When ZnAl (space group R-3m, no. 166) is calculated with r2SCAN+D4, the mass density is 5.10 g/cm3, the energy above the convex hull of competing phases is 24 meV/atom and the total density of states (TDOS) at EF is 0.28 per eV per atom.
We ran r2SCAN+rVV10 on HgPb2Sb2 (space group R-3m, no. 166) and found that its mass density is 9.61 g/cm3, its energy above the convex hull of competing phases is 96 meV/atom, its atomization energy per atom is 2.44 eV/atom and its total density of states (TDOS) at EF is 0.50 per eV per atom.
We ran r2SCAN on Ti4ON3 (space group Pm-3m, no. 221) and found that its mass density is 5.44 g/cm3, its energy above the convex hull of competing phases is 59 meV/atom, its atomization energy per atom is 6.59 eV/atom and its total density of states (TDOS) at EF is 0.47 per eV per atom.
In the lab, LuAlO3 (Pnma) shows a density of 8.4 g/cm³ (298 K, Ce-activated). When LuAlO3 (space group Pnma, no. 62) is calculated with r2SCAN+rVV10, the mass density is 8.43 g/cm3, the energy above the convex hull of competing phases is -7 meV/atom and the atomization energy per atom is 7.06 eV/atom.